{"compound": "PdCoNiAuIn6", "space_group": "Pm", "system": "-1.5% biaxial strain in the (001) plane", "method": "DFT (r2SCAN)", "density of states within about 0.2 eV of the Fermi energy [states/eV per atom]": 0.342, "direction-averaged in-plane stress σ_ip (positive for tension) [GPa]": -2.676}
{"compound": "CuTa2W5", "space_group": "Pm", "method": "MACE-MPA-0 (machine-learned potential)", "wavenumber of the lowest-lying optical phonon at the Brillouin zone centre (negative if imaginary) [cm^-1]": 80.44}
{"compound": "rhombohedral AsInS2", "space_group": "R3m", "method": "PET-OMAD-S (machine-learned potential)", "remark": "doubtful: it relaxed to a cell whose proportions differ from the given one's by over 8%", "elastic stiffness c44 [GPa]": 19.87, "Hill-averaged Poisson ratio": 0.270, "longitudinal sound velocity v_l (polycrystalline) [km s⁻¹]": 3.542, "aggregate shear-wave velocity V_S [km s⁻¹]": 1.988, "Debye temperature (elastic) [K]": 237.8}
{"compound": "rhombohedral CoAgAl5", "space_group": "R3m", "method": "DFT-PBEsol", "spin polarisation near the Fermi level [%]": -15.49}
{"compound": "Fe3GeO4", "space_group": "I-42m", "system": "at 1.5 GPa", "method": "DFT (r2SCAN)", "remark": "not the ground state", "density of states within about 0.2 eV of the Fermi energy [states/eV per atom]": 0.355, "spin polarisation near the Fermi level [%]": -100, "maximum local spin moment [μ_B]": 3.601}
{"compound": "monoclinic TiSnPtTe6", "space_group": "Cm", "system": "biaxially strained by -1.2% in the (010) plane", "method": "r²SCAN+rVV10", "unit cell dimension a [Å]": 14.91, "unit cell dimension b [Å]": 4.019, "cell parameter along the c axis [Å]": 8.982, "theoretical density [g cm⁻³]": 7.243, "mean nearest-neighbour (NN) spacing [Å]": 2.750, "smallest first-neighbour distance of tin [Å]": 2.882}
{"compound": "orthorhombic PdSn3", "space_group": "Pmmn", "system": "biaxially strained by -0.5% in the (001) plane", "method": "DFT (r2SCAN)", "maximum first-shell Pd–neighbour separation r_max [Å]": 2.802, "ε_⊥ (normal to the (001) plane) [%]": 0.512}
{"compound": "NbMo15", "space_group": "Pm-3m", "method": "DFT-PBEsol", "bulk elastic modulus [GPa]": 276}